Calculated properties

## SiAsSe (Pnna)
HSE06 results
computed Eg (direct): 2.92 eV
computed SOC-corrected band gap: 2.74 eV

## MnCoAg2Cl6 (R3)
HSE06 results
computed Eg (direct): 3.71 eV

## PbNaCsO3 (Cmcm)
HSE06 results
computed Eg (direct): 2.44 eV
computed SOC-corrected band gap: 2.41 eV
computed lowest direct energy gap with spin–orbit effects: 2.41 eV

## UTl2Te3 (C2/m)
HSE06 results
computed Eg (direct): 0.98 eV